DFT results

Formula & Space group & Method & Volume [Å³/atom] \\
\hline
Nb6CuAsP & P-6 & MS-PBEl & 16.4 \\